compound & space group & system & method & remark & result & measured \\
\hline
Ag$_2$CaGeS$_4$ & I222, #23 & - & r²SCAN & signs depend on the cell's orientation & r$_{63}$^el 0.64 pm/V; r$_{41}$^el 0.67 pm/V; r$_{52}$^el 0.54 pm/V & - \\
monoclinic V₂CrCsO₇ & P2/c & for T = 600 K & r2SCAN+U & - & frequency ω at which the normalized cumulative κ$_L$ of 100 nm grains reaches 50% 86 cm⁻¹; frequency ω at which the normalized cumulative κ$_L$ of 100 nm grains reaches 90% 392 cm⁻¹ & - \\
Bi$_3$O$_6$Sc & R$\bar{3}$, #148 & electron carriers & HSE06 with spin–orbit coupling & - & thermoelectric power at 900 K and a carrier density of 1e+18 cm⁻³ -724 uV/K; thermoelectric power at 900 K and a carrier density of 1e+19 cm⁻³ -525 uV/K; thermoelectric power at 900 K and a carrier density of 1e+20 cm⁻³ -328 uV/K; thermoelectric power at 900 K and a carrier density of 1e+21 cm⁻³ -141 uV/K & - \\
inverse spinel nickel aluminum oxide & Imma, #74 & - & PBEsol+U & - & maximum polar-mode LO frequency ω$_{LO}$ 801 cm⁻¹ & - \\
Cu2HgGeSe2S2 & Fmm2 & - & r2SCAN with spin–orbit coupling & The undoped crystal's own electrons and holes change the coefficient by 10 μV/K or more up to 10¹⁸ per cm³ at 300 K, up to 10¹⁹ at 600 K and up to 10²⁰ at 900 K, and the second set's often at heavier doping and lower temperature too. Those values, of which some even have their sign reversed, hang on the gap, and on giving electrons and holes the same relaxation time. r2SCAN usually makes a gap too narrow. HSE06 gives these bands a gap of 0.81 eV & intrinsic conductivity normalised by the relaxation time τ at 300 K 0.036 ×10¹⁸ per Ω m s; intrinsic conductivity normalised by the relaxation time τ at 600 K 0.60 ×10¹⁸ per Ω m s; intrinsic conductivity normalised by the relaxation time τ at 900 K 1.9 ×10¹⁸ per Ω m s & - \\
WTe2 & Pmn21 & - & r2SCAN+rVV10 & without LO-TO splitting & highest-frequency Γ mode without LO–TO splitting 240 cm⁻¹ & - \\
gamma-selenium(IV) oxide & Pmc2$_1$, #26 & Se 3d5/2 photoelectron line & HSE06 & - & electron binding energy with the valence band edge E$_v$ taken as zero 55.62 eV & - \\
AgIn5S8 & P-42m & - & r2SCAN+rVV10 and r2SCAN & - & effective LO phonon energy ħω_LO 26 meV & - \\
CrOSe & C2/m, #12 & - & r²SCAN & - & Cr RMS displacement per axis at 298 K 0.067 angstrom; O RMS displacement per axis at 298 K 0.074 angstrom; Se RMS displacement per axis at 298 K 0.084 angstrom & - \\
V$_2$O$_5$ (vanadium(V) oxide) & Cc, #9 & - & r²SCAN & - & formation energy per atom -2.46 eV per atom & V2O5 (Pmmn): formation enthalpy = -1600 kJ/mol (298 K) \\
SrCa2P2 & P-3m1 & - & r2SCAN+rVV10 and r2SCAN & - & centre of the most intense infrared absorption band 267 cm⁻¹; absolute infrared intensity of the most intense band 1433 km/mol; total infrared absorption intensity 2408 km/mol; maximum polar-mode LO frequency ω$_{LO}$ 341 cm⁻¹ & - \\
Al$_2$CaO$_6$Si & Cc, #9 & - & r²SCAN & - & Ca RMS displacement per axis at 298 K 0.073 angstrom; Al RMS displacement per axis at 298 K 0.061 angstrom; Si RMS displacement per axis at 298 K 0.057 angstrom; O RMS displacement per axis at 298 K 0.072 angstrom & - \\